Crystal, Space group, System, Method, Remark, Result
amorphous oxide of Ga and Zn in the atomic ratio 1:5, -, "O atom (neighbours Zn at 1.91 Å (which has 4 O), Zn at 1.95 Å (4 O), Zn at 2.00 Å (4 O), Ga at 2.08 Å (5 O)), defect-free quenched configuration #1", LAK ΔSCF on r²SCAN geometries, not checked against measurements; a learned potential made the glass, "E_B(O 1s) − ⟨E_B(O 1s, defect-free film)⟩ -0.29 eV"
gas-phase ion-pair formation e⁻ + ZnEt(OSiH3) → ZnEt⁺ + SiH3O⁻ + e⁻, -, -, r²SCAN-D4//ωB97X-D3(BJ), not checked against measurements, thermodynamic threshold (T = 0 K) 8.44 eV
amorphous InGaZnO4 (a-InGaZnO4), -, "O atom (bonded to 1 In, 1 Ga and 2 Zn; 3.09 Å from the defect) at an O vacancy (charge 0; the missing O was bonded to 3 In; nearest metals In at 1.7 Å, In at 1.8 Å, In at 2.1 Å, Zn at 3.1 Å and In at 3.2 Å)", HSE06 on r²SCAN geometries, such values missed their lab check; a learned potential made the glass, ¹⁷O quadrupole coupling C_Q (eQV_zz/h) -1.86 MHz
AlH(N(CH3)2)2 adsorbed on Al-terminated γ-TiAl(110), -, -, optB88-vdW//rev-vdW-DF2, the same calculation in rev-vdW-DF2 missed its lab check, "adsorption energy E_ads (negative = bound) -2.86 eV; E_f (vs. Al(s), CH4(g), NH3(g), H2(g)) 0.52 eV"
C54 TiSi2 (011) twin boundary with S substituting for Ti, -, "3.53 nm⁻² solute, setting a < b < c", DFT (r2SCAN), -, nearest-neighbor S-Si distance (shortest) 2.25 Å; nearest-neighbor S-Ti distance (shortest) 2.59 Å; Bader partial charge on the S solute -1.27 e; normal expansion relative to the clean grain boundary 0.13 Å
ordered Hf0.5Zr0.5O2, "P-1, #2", "magnesium substituting for hafnium, ordered phase of the alloy", r²SCAN with HSE06 band edges + a polaron self-interaction correction, a charge may not be stable; the host's gap may be too narrow; the carriers probably lie mostly on the host's atoms, (−/0) charge transition level above the VBM 1.13 eV; (−/0) charge transition level below the CBM 4.25 eV; (2−/−) charge transition level above the VBM 1.20 eV; (2−/−) charge transition level below the CBM 4.17 eV
the reaction Rh(CH2CHCH2)(CO)2(g) + 5/2 HCHO(g) → Rh(s) + CH3CHCH2(g) + 9/2 CO(g) + 2 H2(g), -, -, ωB97M(2) with measured sublimation enthalpies, the same calculation in ωB97M-V missed its lab check, 298 K reaction enthalpy 0.17 eV
alpha-quartz SiO2, -, "boron substituting for silicon neighboring magnesium substituting for silicon, charge -2, spin 1/2, about C1 symmetry, nucleus: Si with 4 O at 1.59 to 1.63 Å, 3.09 Å from the atom with the most spin", hybrid DFT (HSE06), the isotropic part lacks core polarization, A_iso(²⁹Si) 2.39 MHz; anisotropic part b of the silicon-29 hyperfine interaction (where A∥ = a + 2b) -0.49 MHz
hydroxyl-terminated α-Al2O3(0001) (15.3 μ-OH/nm²), -, "band of the rock of CH3 bonded to Si (mixed with the bend of OH bonded to two Al; the 2nd highest in wavenumber of 3 such; 2 modes per cell) at the reacting site after the step O-H* + SiMe3Cl → O-SiMe3* + HCl, 1.4 nm² surface cell", DFT-PBEsol, such values missed their lab check in r2SCAN+rVV10; the product may have lower forms, mean harmonic wavenumber weighted by IR intensity 737 cm-1
bare Ru(0001), -, "band of the symmetric C-H stretch of CH3 bonded to N (4 modes per cell) at the reacting site after the step Hf(NMe2)4 → Hf(NMe2)3* + NMe2*, 1.0 nm² cell", rev-vdW-DF2, not checked against measurements; the product may have lower forms, infrared intensity per cell for polarization perpendicular to the surface 64 km/mol
polar orthorhombic HfO2 (space group Pca2₁), -, "(011)-oriented film, +3% biaxial strain", r²SCAN+rVV10, not checked against measurements, "⟨ε^S⟩, static relative permittivity 25.0; ε_zz^S (static, z along the film normal) 24.3; tr(ε_∞)/3 4.70; ε_11^S (static, a = long axis) 20.6; ε_22(0), electronic plus ionic, at fixed strain 26.9; clamped static relative permittivity along the polar axis c 27.5"
Ta3Be2, P4/mbm, r2SCAN structure, hybrid DFT (HSE06), -, ⟨v_F⟩ 5.36 ×10⁵ m/s
one added water molecule (whole or as two hydroxyls) in amorphous In-Zn oxide (In:Zn = 1:2), -, "mean over sites beside voids, Fermi level at the conduction band minimum, against water vapour", hybrid DFT (HSE06), "a learned potential made the glass; not checked against measurements, and a related check on crystals missed; without dispersion", "formation energy (charge 0, as two hydroxyls) -0.83 eV; formation energy (charge 0, as a whole molecule) -0.15 eV"
adlayer of MeCp on Si-terminated HfSi(210) (axes b < c < a), -, supercell area of 1.07 nm², rev-vdW-DF2, -, WF at 0.9 per nm² 4.03 eV; mean atoms-in-molecules (Bader) net charge per adsorbate at 0.9 per square nanometre -0.53 e; WF at 1.9 per nm² 3.86 eV; mean atoms-in-molecules (Bader) net charge per adsorbate at 1.9 per square nanometre -0.55 e; WF at 2.8 per nm² 3.69 eV; mean atoms-in-molecules (Bader) net charge per adsorbate at 2.8 per square nanometre -0.57 e
amorphous InGaZnO_x (In/Ga/Zn molar ratio 2/1/1), -, "In atom (neighbours O at 2.09, 2.10, 2.12, 2.15, 2.25 and 2.53 Å; nearest metal Ga at 3.08 Å), defect-free quenched configuration #2", r²SCAN ΔSCF, not checked against measurements; a learned potential made the glass, "E_B(In 3d) − ⟨E_B(In 3d, defect-free film)⟩ 0.04 eV"
cleavage of the Si–N bond of the silicon nitride cluster model Si(NH2)(OH)2-NH2 by HF in aqueous solution, -, "associative attack at 1 molar etchant, with 3 more water molecules included explicitly", PBE0-D3(BJ)/SMD//B3LYP-D4, this method missed its lab check; the change with temperature is unreliable; ωB97M-V's Si-N barriers are far below those from measured etch rates, lg(k/s⁻¹) per bond from Eyring theory at 80 °C and c(etchant) = 1 mol/L 8.0
RhSi, Pnma, "randomly placed Si vacancies, 3.0 per 100 lattice sites, or 6% of the Si sites", DFT-PBEsol, -, typical Si–Si NN distance 2.64 Å; typical nearest-neighbor distance from Si to Rh 2.40 Å; typical Rh–Rh NN distance 2.85 Å
In3AlAs4, P-43m, "P on Al's site, an ordered alloy, with the pure elements as reservoirs", rev-vdW-DF2 with HSE06 band edges, not checked against measurements, energy of defect formation with the Fermi level at the gap centre 2.36 eV; favored charge state for the Fermi level at the gap center 2 e
Ni5Al3, "Cmmm, #65", -, RPBE//rev-vdW-DF2, -, ΔE_f -0.5 eV per atom
amorphous InGaZnO_x (In/Ga/Zn molar ratio 2/2/1), -, "O atom (bonded to 2 In and 1 Zn; 2.92 Å from the defect) at interstitial H (charge -1; as a hydroxyl; nearest metals Zn at 2.6 Å, In at 2.7 Å, In at 2.8 Å, In at 3.0 Å and Ga at 3.2 Å)", LAK on r²SCAN geometries, "such values missed their lab check; a learned potential made the glass; metals trap two of the electrons, and in HSE06 such forms are almost never as stable as charge +1; includes a lasting rearrangement of the glass", ¹⁷O quadrupole coupling C_Q (eQV_zz/h) 4.85 MHz
an O vacancy near the interface of amorphous Al2O3 on amorphous In3GaZn2O8, -, "1.4 Å into the amorphous Al2O3 from interface 2, total charge 0, reaction: the O vacancy + H2 → 2 H on its cations", r²SCAN+rVV10, one path at one site in one model; not checked against measurements, "activation energy for the reverse reaction, E_a,r 2.26 eV"
C, "Fd-3m, #227", "constant hydrostatic P = 8 GPa, tension ∥ [111], other σ_ij relaxed, σ and ε referenced to the state under P alone", DFT-PBEsol, not checked against measurements, ideal tensile strength (first maximum of the true stress) 97.2 GPa; engineering strain corresponding to the ideal tensile strength 13.7 %
wurtzite AlN with Zn on 16.7% of the cation sites and Ti on 16.7% of the cation sites, -, "(0001) film at 0% biaxial strain, one quasi-random Al32Zn8Ti8N48 cell, single domain", DFT (r2SCAN), the same calculation in r2SCAN+rVV10 missed its lab check, "piezoelectric strain coefficient d33,f of a clamped thin film, normal to the film plane 5.14 pm/V"
Sb-substituted wurtzite AlN (25% cation-site substitution), -, "zero stress, one Al36Sb12N48 special quasirandom structure (SQS)", r²SCAN+rVV10, -, "Q_Bader(Al), mean 2.49 e; Q_Bader(Sb), mean 1.49 e; Q_Bader(N), mean -2.24 e"
gas-phase reaction TaCl4(O2CH) → TaHCl4 + CO2, -, -, transition-state theory on CCSD(T)//PBE0-D3(BJ), not checked against measurements, log10[k∞(200 °C)/s⁻¹] -3.5; log10[k∞(300 °C)/s⁻¹] -0.5; log10[k∞(400 °C)/s⁻¹] 1.6
W(110) bearing 0.9 terrace F per nm², -, "etch step *W + *F → WF(g) (the W is an adatom, and takes F from the terrace), 1.13 nm² supercell", rev-vdW-DF2//r²SCAN+rVV10, not checked against measurements; a higher saddle may lie on the way; a structure isn't fully relaxed; the saddle may be that of another motion, reverse barrier from the adsorbed products 0.24 eV
CsCl-type LuPd, -, "single-crystalline, specularity parameter p = 0, average over crystal orientations", RPBE + a Boltzmann size-effect model, not checked against measurements; its bulk resistivity comes from a calculation that missed its lab check, resistivity of a 5 nm wide square wire at 295 K 25.9 micro-ohm cm; resistivity of a 10 nm wide square wire at 295 K 16.6 micro-ohm cm; resistivity of a 20 nm wide square wire at 295 K 12.0 micro-ohm cm; resistivity of a 50 nm wide square wire at 295 K 9.34 micro-ohm cm
"2×1-reconstructed Si(001) with rebonded SB steps, otherwise H-terminated", -, "reaction SiH4(g) → SiH3* + H* (dissociative adsorption; SiH3 goes to the Ge atom and H to the Si atom) at two neighbouring rebonded atoms at a step's foot (bare Si and bare Ge), 4.73 nm² supercell", RPBE//r²SCAN+rVV10, r2SCAN+rVV10 missed its lab check on barriers, activation energy from the adsorbed state 0.10 eV; relative energy of the transition state (zero = separated reactants) 0.02 eV; backward reaction barrier 1.86 eV
Ga-doped anatase TiO2 (3 Ga substituting for Ti and 1 interstitial Ga per 12 formula units), -, "most favorable arrangement found, P1 symmetry, no external stress", r²SCAN+rVV10, not checked against measurements, CN_eff(Ga) 5.6; maximum deviation of oxygen from its ideal crystallographic position 0.32 Å
Si(001)-2×1 with adsorbed H on all spectator sites, -, "band of the rock of GeH3 bonded to Si (mixed with the motion of the slab's own bonds; 4 modes per cell) at the reacting site after the step Ge2H6(g) → GeH3* + GeH3* (at the two atoms of one dimer (bare Si and bare Si)), 2.4 nm² surface cell", rev-vdW-DF2, not checked against measurements; the product may have lower forms, infrared intensity per cell for polarization perpendicular to the surface 0.9 km/mol
reaction MoCp(CO)2(NO)* → Mo(CO)2(NO)* + (Cp)* on Mo(111), -, -, rev-vdW-DF2, this method puts whole depositions too far uphill, "surface reaction energy ΔE, each adsorbate in its own cell -0.18 eV"
rutile TiO2 with 2 In for Ti and 2 F for O in 8 formula units, -, "lowest arrangement found, stress-free, space group Amm2, the ideal rutile cell's axes a ≤ b", r²SCAN+rVV10, not checked against measurements; undoped rutile TiO2 comes out much too soft; includes local shifts around the defects, average polar shift of Ti in the a direction 0.042 Å; mean Ti polar displacement along the b axis 0.042 Å; average Ti polar off-centering along c 0.000 Å; ionic polarization calculated from formal charges 6.1 μC cm⁻²